Calculated properties

## KHI2 (space group I4/mcm)
LDA results
formation energy from the elements: -1.22 eV/atom

## Cu2Al3 (space group P-3m1), vanadium dopant on an Al site (11-fold site), 1 in 18
LDA results
density of states N(E) averaged over approximately EF ± 0.4 eV: 0.331 states/eV per atom
electron spin polarization in an energy window around EF: 3.38 %
net spin magnetic moment per cell: 2.094 μ_B
maximum atom-resolved spin moment: 1.867 μ_B